1. Ba2ZnSe3 (Pnma), no spin: DFT-r2SCAN formation enthalpy -1.88 eV/atom
2. FeRhO3 (Pna21): r²SCAN+U formation enthalpy -1.31 eV/atom
3. Zr3PtB3 (Cmcm, no. 63): DFT-r2SCAN formation enthalpy -0.82 eV/atom
4. CrRuF8 (P-1, no. 2): r²SCAN+U+rVV10 formation enthalpy -2.26 eV/atom
5. Ni3Fe2TeO9 (P3c1): r²SCAN+U formation enthalpy -1.38 eV/atom
6. CaB2SeO6 (P32, no. 145), spin polarization neglected: DFT-r2SCAN formation enthalpy -2.30 eV/atom
7. Y4O5 (C2, no. 5): DFT-r2SCAN formation enthalpy -3.53 eV/atom
8. BeAlBO4 (Pnma, no. 62): DFT-r2SCAN formation enthalpy -2.88 eV/atom
9. Sc2RuAl (Fm-3m, no. 225): DFT-r2SCAN formation enthalpy -0.56 eV/atom
10. CoIn2GaO6 (Amm2, no. 38): DFT-r2SCAN formation enthalpy -1.72 eV/atom
11. Sr2SnWO6 (P63/mcm, no. 193): DFT-r2SCAN formation enthalpy -2.37 eV/atom
12. α-germanium monoselenide (Pnma, no. 62): optB86b-vdW formation enthalpy -0.25 eV/atom; vs experiment: formation enthalpy = -50.3 kJ/mol (298.15 K)
13. Mn2RhSi (I-4m2): DFT-r2SCAN formation enthalpy -0.49 eV/atom
14. PtAlCrSe4 (C2/m, no. 12): r²SCAN+rVV10 formation enthalpy -0.59 eV/atom
15. DyPtAu (P-62m, no. 189): DFT-r2SCAN formation enthalpy -1.07 eV/atom
16. AgMoPO4F2 (P-1, no. 2): r²SCAN+rVV10 formation enthalpy -2.12 eV/atom